First-principles data

rhombohedral ordered InP0.6As0.4(11-20) (R3m), 8.4 Å film by GGA-PBEsol => mean distance to the nearest neighbour 2.545 Å, distance between the film's outermost nuclei 7.095 Å, shortest distance between two atoms 2.514 Å
alpha-mercury(II) iodide (P4_2/nmc) by GLLB-SC => mean electron effective mass 0.21 m_e; vs measured: HgI2 (phase not stated): electron mass = 0.36 m_e (in the basal plane, polaron mass, at 5 K or lower, cyclotron resonance)
gallium monosulfide (GaS), 2D sheet by r2SCAN meta-GGA => ionization energy 6.51 eV
monoclinic ordered TiSi1.5Ge0.5(100) (C2), 4.2 Å film by GGA-PBE => density of states within about 0.2 eV of the Fermi level 0.645 states/eV per atom
tetragonal Rb3BrI2(110) (P4/mmm), 6.0 Å film by HSE06@PBE => electron affinity 1.47 eV
tetragonal ordered Hf0.5Ti0.5O2 (I4_1/amd) by HSE06 hybrid DFT => theoretical band gap 5.30 eV; vs measured: Hf0.5Ti0.5O2 (orthorhombic, Pbcn): optical gap = 3.42 eV (film, annealed, indirect allowed transition, XPS Hf:Ti 0.38:0.62, optical absorption)
trigonal Ga2AlSb3(11-20) (P3m1), 8.6 Å film by PBEsol+D3(BJ) => electron affinity 3.92 eV
gold (Au) by DFT-LDA => lattice constant a 4.045 Å; vs measured: a = 4.078 Å (fcc)